First-principles data

## orthorhombic PrFeSb₃ [Pbcm]
r2SCAN meta-GGA results
largest local spin moment inside an atomic sphere, neglecting 4f moments: 2.61 Bohr magnetons
energy by which the best altermagnetic configuration is favored over the best non-altermagnetic one: -28 meV per magnetic atom

## orthorhombic Pr₂Co₂SiC [Immm]
r2SCAN meta-GGA results
largest local spin moment inside an atomic sphere, neglecting 4f moments: 0.77 Bohr magnetons

## hexagonal Nd₃FeGaS₇ [P6₃]
r2SCAN meta-GGA results
largest local spin moment inside an atomic sphere, neglecting 4f moments: 3.36 Bohr magnetons
average spin splitting within 1 eV below the valence band maximum: 0.015 eV
mean spin-splitting energy over the first 1 eV of the unoccupied bands: 0.008 eV
energy by which the best altermagnetic configuration is favored over the best non-altermagnetic one: 0.0 meV per magnetic atom

## Dy2Co2Al [Immm]
r2SCAN meta-GGA results
largest local spin moment inside an atomic sphere, neglecting 4f moments: 1.15 Bohr magnetons